First-principles data

Rb2AgU2S6 [C2/m]
functional: r2SCAN+rVV10
effective mass of electrons: 6.10 m0